First-principles data

4H-silicon carbide, complex of a N substitutional on C and a C-site vacancy (N(C)–V(C)), hexagonal and quasi-cubic C sites, net spin 0 μB at charge +1 and 1 μB at charge 0, metastable configuration at charge +1 / DD-r2SCAN (remark: such barriers missed their lab check, and real ones can be far lower) / Marcus barrier for electron capture in charge state +1: 0.59 eV / nonradiative hole capture barrier in the Marcus approximation, charge state 0 before capture: 0.58 eV
O vacancy near the interface of orthorhombic Hf0.5Zr0.5O2(100) on amorphous Al2O3, at a depth of 2.9 Å in amorphous Al2O3 from interface 2, 3-fold coordinated by Al / TASK (remark: one site in one model; a lower structure may be missing; the same calculation in HSE06 missed its lab check) / effective electron correlation energy, U_eff, of the defect in charge state +1: -2.00 eV